Calculated properties

r²SCAN predicts that Cd2GeP4 (No. 62) (at T = 300 K) has a κ_L along a in a single 100 nm grain of 1.4 W m⁻¹ K⁻¹, a phonon thermal conductivity in the b direction inside one 100 nm grain of 4.0 W m⁻¹ K⁻¹ and a grain-interior phonon thermal conductivity parallel to c at 100 nm grain size of 2.0 W m⁻¹ K⁻¹.
r²SCAN gives NaGeO(AsO4) (No. 15) (at T = 600 K) a κ_L along a in a single 100 nm grain of 2.5 W m⁻¹ K⁻¹, a phonon thermal conductivity in the b direction inside one 100 nm grain of 2.4 W m⁻¹ K⁻¹ and a grain-interior phonon thermal conductivity parallel to c at 100 nm grain size of 3.0 W m⁻¹ K⁻¹.
r²SCAN predicts that KMnP (P4/nmm) (at 300 K) has a κ_L along a in a single 100 nm grain of 6.8 W m⁻¹ K⁻¹, a phonon thermal conductivity in the b direction inside one 100 nm grain of 6.8 W m⁻¹ K⁻¹ and a grain-interior phonon thermal conductivity parallel to c at 100 nm grain size of 1.4 W m⁻¹ K⁻¹.
r²SCAN predicts that tricalcium silicate (No. 186) (at T = 300 K) has a κ_L along a in a single 100 nm grain of 2.8 W m⁻¹ K⁻¹, a phonon thermal conductivity in the b direction inside one 100 nm grain of 2.8 W m⁻¹ K⁻¹ and a grain-interior phonon thermal conductivity parallel to c at 100 nm grain size of 3.0 W m⁻¹ K⁻¹.
r²SCAN gives pentalithium aluminate (No. 59) (at T = 600 K) a κ_L along a in a single 100 nm grain of 4.3 W m⁻¹ K⁻¹, a phonon thermal conductivity in the b direction inside one 100 nm grain of 3.8 W m⁻¹ K⁻¹ and a grain-interior phonon thermal conductivity parallel to c at 100 nm grain size of 3.7 W m⁻¹ K⁻¹.
r2SCAN+U gives Mg2Mn(PO4)2 (No. 14) (at T = 300 K) a κ_L along a in a single 100 nm grain of 4.4 W m⁻¹ K⁻¹, a phonon thermal conductivity in the b direction inside one 100 nm grain of 3.4 W m⁻¹ K⁻¹ and a grain-interior phonon thermal conductivity parallel to c at 100 nm grain size of 4.3 W m⁻¹ K⁻¹.
r²SCAN gives M'-europium orthotantalate (at T = 300 K) a κ_L along a in a single 100 nm grain of 5.1 W m⁻¹ K⁻¹, a phonon thermal conductivity in the b direction inside one 100 nm grain of 3.9 W m⁻¹ K⁻¹ and a grain-interior phonon thermal conductivity parallel to c at 100 nm grain size of 5.6 W m⁻¹ K⁻¹.
r²SCAN predicts that Sr3VN3 (No. 63) (at T = 300 K) has a κ_L along a in a single 100 nm grain of 2.1 W m⁻¹ K⁻¹, a phonon thermal conductivity in the b direction inside one 100 nm grain of 2.3 W m⁻¹ K⁻¹ and a grain-interior phonon thermal conductivity parallel to c at 100 nm grain size of 2.8 W m⁻¹ K⁻¹.
r2SCAN+U predicts that BiNiO3 (P-1) (at 600 K) has a κ_L along a in a single 100 nm grain of 1.6 W m⁻¹ K⁻¹, a phonon thermal conductivity in the b direction inside one 100 nm grain of 1.5 W m⁻¹ K⁻¹ and a grain-interior phonon thermal conductivity parallel to c at 100 nm grain size of 1.4 W m⁻¹ K⁻¹.
r2SCAN+U predicts that ZnMn2GeO6 (R3) (at 300 K) has a κ_L along a in a single 100 nm grain of 4.8 W m⁻¹ K⁻¹, a phonon thermal conductivity in the b direction inside one 100 nm grain of 4.8 W m⁻¹ K⁻¹ and a grain-interior phonon thermal conductivity parallel to c at 100 nm grain size of 3.1 W m⁻¹ K⁻¹.
r²SCAN gives manganese silicon nitride (No. 33) (at T = 600 K) a κ_L along a in a single 100 nm grain of 7.3 W m⁻¹ K⁻¹, a phonon thermal conductivity in the b direction inside one 100 nm grain of 7.6 W m⁻¹ K⁻¹ and a grain-interior phonon thermal conductivity parallel to c at 100 nm grain size of 7.4 W m⁻¹ K⁻¹.
r²SCAN gives Ge2B2O5 (P1) (at 300 K) a κ_L along a in a single 100 nm grain of 1.6 W m⁻¹ K⁻¹, a phonon thermal conductivity in the b direction inside one 100 nm grain of 1.3 W m⁻¹ K⁻¹ and a grain-interior phonon thermal conductivity parallel to c at 100 nm grain size of 2.6 W m⁻¹ K⁻¹.